Computed values

Hg2SnS2Br2 in No. 14 by r²SCAN+rVV10 shifted to the HSE06 gap → direct absorption onset at α = 1 μm⁻¹ 2.95 eV, calculated absorption onset relative to the band gap 0.26 eV, direct absorption onset at α = 10 μm⁻¹ 3.20 eV, direct-transition absorption coefficient α(589 nm) 0.00 per μm, maximum theoretical PV efficiency for a 0.5-micrometer-thick absorber (direct absorption only) 5.0 %
C2H8FN4O4P in No. 9 by r²SCAN+rVV10 shifted to the HSE06 gap → direct absorption onset at α = 1 μm⁻¹ 6.63 eV, calculated absorption onset relative to the band gap 0.00 eV, direct absorption onset at α = 10 μm⁻¹ 6.64 eV, direct-transition absorption coefficient α(589 nm) 0.00 per μm, maximum theoretical PV efficiency for a 0.5-micrometer-thick absorber (direct absorption only) 0.0 %
GaF2 in No. 15 by r²SCAN shifted to the HSE06 gap → direct absorption onset at α = 1 μm⁻¹ 4.50 eV, calculated absorption onset relative to the band gap 0.83 eV, direct absorption onset at α = 10 μm⁻¹ 5.03 eV, direct-transition absorption coefficient α(589 nm) 0.00 per μm, maximum theoretical PV efficiency for a 0.5-micrometer-thick absorber (direct absorption only) 0.0 %
SrScPuO6 in No. 163 by r²SCAN shifted to the HSE06 gap → direct absorption onset at α = 1 μm⁻¹ 3.30 eV, calculated absorption onset relative to the band gap 0.15 eV, direct absorption onset at α = 10 μm⁻¹ 3.63 eV, direct-transition absorption coefficient α(589 nm) 0.00 per μm, maximum theoretical PV efficiency for a 0.5-micrometer-thick absorber (direct absorption only) 2.2 %
CrAsO4 in Pnma by r²SCAN+U shifted to the HSE06 gap → direct absorption onset at α = 1 μm⁻¹ 4.09 eV, calculated absorption onset relative to the band gap 0.23 eV, direct absorption onset at α = 10 μm⁻¹ 5.23 eV, direct-transition absorption coefficient α(589 nm) 0.00 per μm, maximum theoretical PV efficiency for a 0.5-micrometer-thick absorber (direct absorption only) 0.0 %
C16H28Cu4I4N4O2S2 in P-1 by r²SCAN+rVV10 shifted to the HSE06 gap → direct absorption onset at α = 1 μm⁻¹ 4.16 eV, calculated absorption onset relative to the band gap 0.01 eV, direct absorption onset at α = 10 μm⁻¹ 4.78 eV, direct-transition absorption coefficient α(589 nm) 0.00 per μm, maximum theoretical PV efficiency for a 0.5-micrometer-thick absorber (direct absorption only) 0.0 %
LiAgTeCl6 in No. 163 by r²SCAN+rVV10 shifted to the HSE06 gap → direct absorption onset at α = 1 μm⁻¹ 3.29 eV, calculated absorption onset relative to the band gap 0.22 eV, direct absorption onset at α = 10 μm⁻¹ 3.47 eV, direct-transition absorption coefficient α(589 nm) 0.00 per μm, maximum theoretical PV efficiency for a 0.5-micrometer-thick absorber (direct absorption only) 2.0 %
C7H9CoNO7 in No. 2 by r²SCAN+U+rVV10 shifted to the HSE06 gap → direct absorption onset at α = 1 μm⁻¹ 4.05 eV, calculated absorption onset relative to the band gap 0.10 eV, direct absorption onset at α = 10 μm⁻¹ 5.01 eV, direct-transition absorption coefficient α(589 nm) 0.00 per μm, maximum theoretical PV efficiency for a 0.5-micrometer-thick absorber (direct absorption only) 0.0 %
Pb3CuGe5O14 in No. 15 by r²SCAN shifted to the HSE06 gap → direct absorption onset at α = 1 μm⁻¹ 4.28 eV, calculated absorption onset relative to the band gap 0.59 eV, direct absorption onset at α = 10 μm⁻¹ 5.80 eV, direct-transition absorption coefficient α(589 nm) 0.00 per μm, maximum theoretical PV efficiency for a 0.5-micrometer-thick absorber (direct absorption only) 0.0 %
BaHf15O31 in P1 by r²SCAN shifted to the HSE06 gap → direct absorption onset at α = 1 μm⁻¹ 5.71 eV, calculated absorption onset relative to the band gap 0.10 eV, direct absorption onset at α = 10 μm⁻¹ 6.35 eV, direct-transition absorption coefficient α(589 nm) 0.00 per μm, maximum theoretical PV efficiency for a 0.5-micrometer-thick absorber (direct absorption only) 0.0 %
SrPdTeO6 in No. 149 by r²SCAN shifted to the HSE06 gap → direct absorption onset at α = 1 μm⁻¹ 3.58 eV, calculated absorption onset relative to the band gap 0.15 eV, direct absorption onset at α = 10 μm⁻¹ 3.77 eV, direct-transition absorption coefficient α(589 nm) 0.00 per μm, maximum theoretical PV efficiency for a 0.5-micrometer-thick absorber (direct absorption only) 1.1 %
meridianiite-type MgCrO4·11H2O by r²SCAN+rVV10 shifted to the HSE06 gap → direct absorption onset at α = 1 μm⁻¹ 4.65 eV, calculated absorption onset relative to the band gap 0.00 eV, direct absorption onset at α = 10 μm⁻¹ 4.73 eV, direct-transition absorption coefficient α(589 nm) 0.00 per μm, maximum theoretical PV efficiency for a 0.5-micrometer-thick absorber (direct absorption only) 0.0 %
KBeAlH6 in No. 149 by r²SCAN shifted to the HSE06 gap → direct absorption onset at α = 1 μm⁻¹ 5.15 eV, calculated absorption onset relative to the band gap 1.49 eV, direct absorption onset at α = 10 μm⁻¹ 5.48 eV, direct-transition absorption coefficient α(589 nm) 0.00 per μm, maximum theoretical PV efficiency for a 0.5-micrometer-thick absorber (direct absorption only) 0.0 %
Tl4AlF7 in No. 12 by r²SCAN+rVV10 shifted to the HSE06 gap → direct absorption onset at α = 1 μm⁻¹ 4.49 eV, calculated absorption onset relative to the band gap 0.31 eV, direct absorption onset at α = 10 μm⁻¹ 4.61 eV, direct-transition absorption coefficient α(589 nm) 0.00 per μm, maximum theoretical PV efficiency for a 0.5-micrometer-thick absorber (direct absorption only) 0.0 %
SrHfF6 in P21/c by r²SCAN shifted to the HSE06 gap → direct absorption onset at α = 1 μm⁻¹ 9.63 eV, calculated absorption onset relative to the band gap 0.15 eV, direct absorption onset at α = 10 μm⁻¹ 9.98 eV, direct-transition absorption coefficient α(589 nm) 0.00 per μm, maximum theoretical PV efficiency for a 0.5-micrometer-thick absorber (direct absorption only) 0.0 %
Ba3CdTa2O9 in No. 164 by r²SCAN shifted to the HSE06 gap → direct absorption onset at α = 1 μm⁻¹ 5.34 eV, calculated absorption onset relative to the band gap 0.22 eV, direct absorption onset at α = 10 μm⁻¹ 5.59 eV, direct-transition absorption coefficient α(589 nm) 0.00 per μm, maximum theoretical PV efficiency for a 0.5-micrometer-thick absorber (direct absorption only) 0.0 %